DFT results

Task: estimate the B3LYP result for LiAuS2 [Pnnm].
Answer: computed E_gap 2.16 eV

Task: estimate the PBEsol result for CaMg₂As₂ [P3̄m1] ((0001) biaxial strain, ε = +0.8%).
Answer: computed E_gap 1.07 eV

Q: What does SevenNet-l3i5 (machine-learned potential) give for Ba₂ZrTiO₆ [I4/mmm]?
A: The E_form is -3.16 eV per atom.

Task: estimate the PBEsol+U result for a 2D sheet of CoCrS₂I₂.
Answer: average DOS within approximately ±0.2 eV of the Fermi level 0.288 states/eV per atom, electron spin polarization in an energy window around EF 96.05 % and largest atomic spin magnetic moment 3.136 μ_B